[r2SCAN+U+rVV10] (0 1 0) Cr3 Fe2 O12 surface (Pbcn) (remark: perhaps lowered by a distortion): surface energy γ = 0.60 J/m²
[r2SCAN] ZnTe (F-43m): calculated density = 5.61 g/cm^3, E_compound − E_competing phases = -402 meV/atom, atomisation energy per atom = 2.44 eV per atom [experiment: density 5.636 g/cm³ (cubic, single crystal, 298 K), cohesive energy 2.28 eV per atom (heats of formation)]